Computed values

C15 TaCo2 (Fd-3m, no. 227), Ru replacing Co (Ru(Co)), on 1 of 16 sublattice sites; r2SCAN meta-GGA; electronic density of states near the Fermi level (within about 0.4 eV): 1.014 states/eV per atom; DOS spin polarization near EF: 2.16 %; net spin magnetisation per cell: 24.25 Bohr magnetons; highest spin magnetic moment among all atomic sites: 1.589 Bohr magnetons
Y-Sc-Cu compound Y5ScCu4 (P4/mmm, no. 123), (110) facet, 9.7 Å thick; HISS (remark: doubtful: it includes the strain energy of another functional's geometry); surface energy: 1.1 J m⁻²
HgSbTeI (010) (Cm, no. 8), 10.6 Å thick; revTPSS; ionization potential (IP): 4.9 eV
Ba-Sr-In-Ga compound Ba4SrInGa5 (P-6m2, no. 187), Al replacing Ga (Al(Ga)) (3-fold site), on 1 of 20 sublattice sites; SG4 (remark: doubtful: it includes the strain energy of another functional's geometry); substitutional energy: 0.5 eV
calcium hexafluorotitanate (001) (Fm-3m, no. 225), 16.5 Å thick; HISS; conduction band minimum below the vacuum level: 4.0 eV
Mg-Ti-Ga compound Mg2TiGa (P4/mmm, no. 123), neutral Ga on the Mg site (Ga(Mg)), pure-element reservoirs, 32-atom supercell; GGA-PBEsol; energy of formation: -0.8 eV
Nb2WAlC2 (P3m1), neutral Nb vacancy (site 4 of 4), 48-atom cell; GGA-PBEsol; electronic density of states near the Fermi level (within about 0.4 eV): 0.394 states/eV per atom
beryllium cadmium oxide BeCd3O4 (Pmn21, no. 31), Cu replacing Cd (Cu(Cd)) (site 2 of 2), on 1 of 12 sublattice sites; r2SCAN meta-GGA; net spin magnetisation per cell: 1 Bohr magnetons; highest spin magnetic moment among all atomic sites: 0.661 Bohr magnetons
Fe-Pt-Ni compound Fe3PtNi4 (Cmmm, no. 65); r²SCAN+rVV10; net spin moment: 1.5 μB per atom
Co-Pt-Cu compound Co3Pt2Cu7 (P2/m, no. 10); r²SCAN+rVV10 (remark: doubtful: it includes the strain energy of another functional's geometry); formation energy referenced to the Cmmm phases of Co5Cu7 and Pt5Cu7: -50.62 meV per atom
NbBSe (R-3m, no. 166), neutral vacant Se site (Va(Se)), pure-element reservoirs, 24-atom supercell; rev-vdW-DF2; energy of formation: 2.4 eV
Ga6P3AsSb2 (P3m1, no. 156), Sn replacing Sb (Sn(Sb)) (site 2 of 2), on 1 of 6 sublattice sites; SG4; substitutional energy: 0.4 eV